Computed values

Compound; Symmetry; Functional; Remark; Energy of mixing from CaO and CaS in the Fm-3m structure [meV/atom]
Ca₄S₃O; Pm3̄m; r2SCAN; doubtful: it includes the strain energy of another functional's geometry; 191.9
Ca₄SO₃; Pm3̄m; r2SCAN; doubtful: it includes the strain energy of another functional's geometry; 266.8